Simulation summary

Crystal  Symmetry  Case  Functional  Result
trigonal Al2InSbSr  P3m1  -  PBEsol  unit-cell parameter a 4.511 Å; lattice parameter c 7.807 Å; volumetric mass density 4.564 g/cm^3; ⟨dNN⟩ 2.826 Å; mean interatomic distance between indium and its 4 nearest neighbouring atoms 2.696 Å
monoclinic CdO3Sn  C2/m  (0 0 1) slab, 21.1 Å thick  PBEsol  ⟨dNN⟩ 2.060 Å; film thickness measured between the outermost atomic centers 20.02 Å; minimum distance between any two atoms 2.003 Å
tetragonal BaMg2Si3Zn2  P-4m2  Cs-on-Ba substitution (Cs_Ba), 1-in-4 replacement  r2SCAN  density of states within about 0.4 eV of the Fermi energy 0.176 states/eV per atom
cubic GaNNi3  Pm-3m  -  PBE  volume per atom 10.8 A^3/atom